| compound | symmetry | system | theory | result |
|---|---|---|---|---|
| monoclinic HfBi2FeO6(0 1 0) slab | P2_1/c | 9.0 Å thick film | hybrid DFT (HSE06) | VBM depth below vacuum 5.73 eV |
| tetragonal Ga4V2Sc(1 0 1) slab | I4/mmm | 12.0 Å thick film | DFT (LDA) | electronic DOS in a window of about ±0.2 eV centered on the Fermi energy 0.844 states/eV per atom |
| monoclinic ordered Sn0.6Si0.4 | Cm | neutral V_Sn (site 5 of 6), 30-atom host supercell | DFT (r2SCAN) | average nearest-neighbor outward relaxation at the defect site -0.499 Å; largest displacement of a host atom 0.561 Å |
| tetragonal Mo4VTi7Zr4 | I4mm | two solute atoms near each other | HISS | electronic DOS in a window of about ±0.4 eV centered on the Fermi energy 1.064 states/eV per atom |